Simulation summary

Formula, Space group, Case, Method, Remark, Result
ZB GaAs, -, vacancy–In defect pair (VAs–InGa), r2SCAN meta-GGA, v_As can rearrange into a lower defect, "pairing energy (In_Ga[0] + v_As[+1] → (In_Ga-v_As)[+1], isolated defects minus complex) 0.64 eV; pairing energy (In_Ga[0] + v_As[-1] → (In_Ga-v_As)[-1], isolated defects minus complex) 0.53 eV"
zinc-blende AlAs, "F-43m, cubic", C–Be defect pair (CAs–BeAl), HSE06 hybrid DFT, Be_Al–C_As(0) may not be converged, "pairing energy (Be_Al[-1] + C_As[-1] + 2 h⁺ → (Be_Al-C_As)[0], isolated defects minus complex) -0.24 eV"